DFT results

Q: What does B3LYP give for Pb2MnO4 (P-42_1c, no. 114)?
A: The calculated smallest valence-to-conduction band separation at the same k-point is 3.08 eV.

Task: estimate the HSE06 result for Zn2MoO4(TeO3) (P21) (on the r2SCAN structure).
Answer: calculated smallest valence-to-conduction band separation at the same k-point 4.80 eV

Task: estimate the HSE06 result for α-Mg3Bi2 (P-3m1, no. 164).
Answer: calculated smallest valence-to-conduction band separation at the same k-point 0.30 eV

Task: estimate the HSE06 result for Cs2Hg3I8 (Cm) (remark: it relaxed far from the starting structure).
Answer: calculated smallest valence-to-conduction band separation at the same k-point 2.82 eV